Formula  Symmetry  Case  Theory  Result
CoSi2  Fm-3m  randomly placed Ga atoms on Si sites, 2.9 per 100 lattice sites, or 4% of the Si sites  PBEsol  shortest Ga–Ga distance 2.65 Å; shortest Ga–Co distance 2.36 Å; shortest Ga–Si distance 2.65 Å; shortest Co–Co distance 3.62 Å; shortest Co–Si distance 2.25 Å; shortest Si–Si distance 2.62 Å
Ta  No. 229  randomly distributed substitutional Ga on Ta sites, 3.0 per 100 lattice sites  PBEsol  shortest Ga–Ga distance 2.94 Å; shortest Ga–Ta distance 2.81 Å; shortest Ta–Ta distance 2.78 Å